We ran LDA on r2SCAN+rVV10 geometries on paired Mg_Ga and O_N substituents at the 180° DW on (213̄0) in wz-GaN (IDB* structure, kink-kink separation 2.5 cells, kink-mediated wall motion using the existing kinks, charge q = 0, defect at (0.333, 0.667, 0) + (-0.333, 0.333, 0) in nonpolar-parent fractional coordinates, areal density 1/(87 Å²) on the wall) (remark: not checked against measurements) and found that its binding energy to the wall (positive if they attract) is 0.258 eV and its size of its energy difference between the two domains is 0.000 eV.
When Mn_Ti substitutional defect at the 180° DW on (100) in tetragonal BaTiO₃ (strained to match SrTiO₃ in a and b, defect carrying charge 0 at (0.5, 0.5, 0.5) in units of the non-polar parent's lattice vectors, sheet density of one defect per 65 Å² of wall) is calculated with HSE06 on r2SCAN+rVV10 geometries (remark: not checked against measurements), the binding energy to the wall (positive if they attract) is 0.010 eV and the size of its energy difference between the two domains is 0.000 eV.
We ran r2SCAN on r2SCAN+rVV10 geometries on Ga on the Zr sublattice at the 180° domain boundary on (010) in polar orthorhombic ZrO₂ (Pca2_1, No. 29) (Pbca-type wall (tetragonal X2⁻ mode changes sign, polar layers in register), net charge -1, defect at fractional position (0, 0, 0) of the nonpolar parent, wall area 54 Å² per defect) (remark: not checked against measurements; uncorrected for its images' field, which can attract the wall) and found that its binding energy to the wall (positive if they attract) is 0.002 eV and its size of its energy difference between the two domains is 0.001 eV.
When a vacancy of O at the head-to-tail 90° domain wall on (101) in tetragonal PbTiO3 (charge +2, defect at (0, 0.5, 0.5) of the non-polar parent's cell, one defect per 89 Å² of wall) is calculated with r2SCAN on r2SCAN+rVV10 geometries (remark: not checked against measurements; the periodic cell distorts the wall's potential step; uncorrected for its images' field, which can attract the wall), the binding energy to the wall (positive if they attract) is 0.067 eV and the size of its energy difference between the two domains is 0.264 eV.
When Nd in place of Al at the 180° domain wall on (10-10) in wurtzite AlN (the zigzag inversion boundary IDB*, charge 0, one defect per 93 Å² of wall) is calculated with LDA on r2SCAN+rVV10 geometries (remark: not checked against measurements), the binding energy to the wall (positive if they attract) is 0.036 eV and the size of its energy difference between the two domains is 0.000 eV.
We ran PBEsol on r2SCAN+rVV10 geometries on O_N substitutional defect at the 180° DW on (101̄0) in wz-AlN (IDB* zigzag wall, q = +1, 185 Å² of wall per defect) (remark: not checked against measurements; uncorrected for its images' field, which can attract the wall) and found that its binding energy to the wall (positive if they attract) is 0.131 eV and its size of its energy difference between the two domains is 0.000 eV.
When a V_Ga–O_N defect pair at the 180° domain wall on the (213̄0) plane of wurtzite GaN (IDB* structure, kink-kink separation 2.5 cells, kink-mediated wall motion using the existing kinks, charge q = -2, defect at (0.333, 0.667, 0) + (-0.333, 0.333, 0) in nonpolar-parent fractional coordinates, areal density 1/(87 Å²) on the wall) is calculated with HSE06 on r2SCAN+rVV10 geometries (remark: not checked against measurements; uncorrected for its images' field, which can attract the wall), the binding energy to the wall (positive if they attract) is 0.589 eV and the size of its energy difference between the two domains is 0.000 eV.
When H in place of N at the 180° domain wall on (10-10) in wurtzite AlN (the zigzag inversion boundary IDB*, charge +2, one defect per 93 Å² of wall) is calculated with PBEsol on r2SCAN+rVV10 geometries (remark: not checked against measurements; uncorrected for its images' field, which can attract the wall), the binding energy to the wall (positive if they attract) is 0.496 eV and the size of its energy difference between the two domains is 0.000 eV.
We ran PBEsol on r2SCAN+rVV10 geometries on V_O at the 180° (100) domain wall in orthorhombic Pca2_1 Hf₀.₅Zr₀.₅O₂ (tetragonal pattern preserved, polar layers aligned, layered cation ordering along c, charge state +2, defect at (0.25, 0.25, 0.25) in the nonpolar parent cell, 4-fold coordinated O site, one defect per 51 Å² of wall area) (remark: not checked against measurements; the periodic cell distorts the wall's potential step; the wall slides freely from some places; the fixed cell favours places midway through a step; uncorrected for its images' field, which can attract the wall) and found that its binding energy to the wall (positive if they attract) is 0.480 eV.
When N on the O sublattice at the 180° domain boundary on (010) in polar orthorhombic Hf₀.₅Zr₀.₅O₂ (Pca2_1, No. 29) (tetragonal pattern preserved, polar layers aligned, layered cation ordering along c, charge state -1, defect at (0.25, 0.25, 0.25) in the nonpolar parent cell, 4-fold coordinated O site, one defect per 53 Å² of wall area) is calculated with LDA on r2SCAN+rVV10 geometries (remark: not checked against measurements; uncorrected for its images' field, which can attract the wall), the binding energy to the wall (positive if they attract) is 0.006 eV and the size of its energy difference between the two domains is 0.006 eV.
We ran PBEsol on r2SCAN+rVV10 geometries on a 180° domain wall on (213̄0) in wurtzite-type AlN containing a N vacancy (IDB* wall with one kink per 2.5 unit cells, moving by kink propagation, q = +3, wall area per defect 123 Å²) (remark: not checked against measurements; uncorrected for its images' field, which can attract the wall) and found that its binding energy to the wall (positive if they attract) is 0.499 eV and its size of its energy difference between the two domains is 0.000 eV.
We ran HSE06 on r2SCAN+rVV10 geometries on Lu in place of Al at the 180° domain wall on (21-30) in wurtzite AlN (an IDB* with a kink every 2½ cells, whose step moves those kinks, charge 0, one defect per 82 Å² of wall) (remark: not checked against measurements) and found that its binding energy to the wall (positive if they attract) is 0.049 eV and its size of its energy difference between the two domains is 0.000 eV.
When Nd replacing a host Li atom at the 180° domain wall lying in the (112̄0) plane of ferroelectric LiNbO₃ (R3c) (Y-wall geometry, charge state +2, defect at (0.25, 0.25, 0.25) in the paraelectric parent's rhombohedral setting, one defect per 82 Å² of wall area) is calculated with r2SCAN on r2SCAN+rVV10 geometries (remark: not checked against measurements; uncorrected for its images' field, which can attract the wall), the binding energy to the wall (positive if they attract) is 0.067 eV and the size of its energy difference between the two domains is 0.000 eV.
When F on the O sublattice at the 180° domain boundary on (010) in polar orthorhombic HfO₂ (Pca2_1, No. 29) (Pbca-like wall, tetragonal distortion reversed, polar layers in registry, charge state +1, defect at (0.25, 0.75, 0.25) in the nonpolar parent cell, 3-fold coordinated O site, one defect per 53 Å² of wall area) is calculated with LDA on r2SCAN+rVV10 geometries (remark: not checked against measurements; uncorrected for its images' field, which can attract the wall), the binding energy to the wall (positive if they attract) is 0.001 eV and the size of its energy difference between the two domains is 0.000 eV.
We ran r2SCAN+rVV10 on the (B_Al + Sc_Al) pair at the 180° (213̄0) DW in wz-AlN (IDB* structure, kink-kink separation 2.5 cells, kink-mediated wall motion using the existing kinks, charge q = 0, defect at (0.333, 0.667, 0) + (-0.333, 0.333, -0.5) in nonpolar-parent fractional coordinates, areal density 1/(82 Å²) on the wall) (remark: not checked against measurements) and found that its binding energy to the wall (positive if they attract) is 0.160 eV and its size of its energy difference between the two domains is 0.096 eV.
We ran r2SCAN+rVV10 on a proton bonded to O at the 180° domain wall on (110) in polar orthorhombic (Pca2₁) HfO₂ (with the tetragonal pattern reversed and the polar layers in register, charge +1, defect at (0.25, 0.75, 0.25) of the non-polar parent's cell, 3-fold O site, one defect per 73 Å² of wall) (remark: not checked against measurements; uncorrected for its images' field, which can attract the wall) and found that its binding energy to the wall (positive if they attract) is 0.154 eV and its size of its energy difference between the two domains is 0.000 eV.
When La on the Hf sublattice at the 180° domain boundary on (100) in polar orthorhombic Hf₀.₅Zr₀.₅O₂ (Pca2_1, No. 29) (wall preserving the tetragonal pattern and polar-layer registry, alternating cation layers stacked along c, defect of charge -1 at (0, 0, 0) in the nonpolar parent cell, one per 51 Å² of wall) is calculated with r2SCAN on r2SCAN+rVV10 geometries (remark: not checked against measurements; the fixed cell favours places midway through a step; uncorrected for its images' field, which can attract the wall), the binding energy to the wall (positive if they attract) is 0.068 eV.
We ran r2SCAN+rVV10 on La substituting for Zr paired with an O vacancy at the 180° domain wall on (010) in polar orthorhombic (Pca2₁) ZrO₂ (tetragonal distortion in antiphase across a Pbca-like boundary, polar layers not offset, net charge +1, pair at nonpolar parent coordinates (0, 0, 0) and (-0.25, -0.25, -0.25), O site of coordination number 3, 54 Å² of boundary per pair) (remark: not checked against measurements; the defect changes its form as the wall passes; a layer can be half reversed, so the wall's places are only nominal; uncorrected for its images' field, which can attract the wall) and found that its binding energy to the wall (positive if they attract) is -0.019 eV.
When a 180° domain wall on (101̄0) in wurtzite-type GaN containing a Ga vacancy (IDB* zigzag wall, q = -3, 99 Å² of wall per defect) is calculated with r2SCAN+rVV10 (remark: not checked against measurements; uncorrected for its images' field, which can attract the wall), the binding energy to the wall (positive if they attract) is 0.640 eV and the size of its energy difference between the two domains is 0.000 eV.
When a 180° domain wall on (213̄0) in wurtzite-type ZnO containing an O vacancy (IDB* wall with one kink per 2.5 unit cells, moving by kink propagation, q = 0, wall area per defect 89 Å²) is calculated with LDA on r2SCAN+rVV10 geometries (remark: not checked against measurements), the binding energy to the wall (positive if they attract) is 0.108 eV and the size of its energy difference between the two domains is 0.001 eV.
We ran PBEsol on r2SCAN+rVV10 geometries on Hf replacing a host Nb atom at the 180° domain wall lying in the (112̄0) plane of ferroelectric LiNbO₃ (R3c) (Y-wall geometry, charge state -1, defect at (0, 0, 0) in the paraelectric parent's rhombohedral setting, one defect per 82 Å² of wall area) (remark: not checked against measurements; uncorrected for its images' field, which can attract the wall) and found that its binding energy to the wall (positive if they attract) is 0.073 eV and its size of its energy difference between the two domains is 0.002 eV.
We ran HSE06 on r2SCAN+rVV10 geometries on Al substituting for Hf paired with an O vacancy at the 180° domain wall on (010) in polar orthorhombic (Pca2₁) Hf₀.₅Zr₀.₅O₂ (with the tetragonal pattern reversed and the polar layers in register, which is locally Pbca, cations ordered in planes that alternate along c, charge +1, defect at (0, 0, 0) and (0.25, -0.25, 0.25) of the non-polar parent's cell, 3-fold O site, one defect per 53 Å² of wall) (remark: not checked against measurements; uncorrected for its images' field, which can attract the wall) and found that its binding energy to the wall (positive if they attract) is -0.002 eV and its size of its energy difference between the two domains is 0.000 eV.
We ran r2SCAN+rVV10 on Sr_Zn substitutional defect at the 180° DW on (213̄0) in wz-ZnO (IDB* wall with one kink per 2.5 unit cells, moving by kink propagation, q = 0, wall area per defect 89 Å²) (remark: not checked against measurements) and found that its binding energy to the wall (positive if they attract) is 0.141 eV and its size of its energy difference between the two domains is 0.000 eV.
When Sr on the Hf sublattice at the 180° domain boundary on (010) in polar orthorhombic HfO₂ (Pca2_1, No. 29) (Pbca-type wall (tetragonal X2⁻ mode changes sign, polar layers in register), net charge -2, defect at fractional position (0, 0, 0) of the nonpolar parent, wall area 106 Å² per defect) is calculated with r2SCAN on r2SCAN+rVV10 geometries (remark: not checked against measurements; uncorrected for its images' field, which can attract the wall), the binding energy to the wall (positive if they attract) is 0.110 eV and the size of its energy difference between the two domains is 0.001 eV.